- BaFe$_2$F$_8$ in C2: hybrid DFT (HSE06) sizes of the largest moments within atomic spheres (Fe) 4.07 μB, sizes of the largest moments within atomic spheres (F) 0.12 μB
- Pu$_2$SbTe in P4/mmm: r²SCAN+rVV10 wavelength (dip in reflectance) 430 nm, reflectance (dip in reflectance) 29 %